GeAs4S8 (F-43m) by r2SCAN+rVV10 → density 3.61 g/cm³, energy above competing phases 75 meV/atom, cohesive energy 3.28 eV/atom
dolomite-type SrSnB2O6 (R-3) by r2SCAN+rVV10 → density 4.56 g/cm³, energy above competing phases -5 meV/atom, cohesive energy 6.19 eV/atom
Cr2Nb3O12 (P21212) by r²SCAN → density 3.58 g/cm³, energy above competing phases 224 meV/atom, cohesive energy 5.89 eV/atom
ScFe8Mn7La8Ca8O48 (P1) by r2SCAN+U → density 5.59 g/cm³, energy above competing phases 10 meV/atom, states at Fermi level 0.10 per eV per atom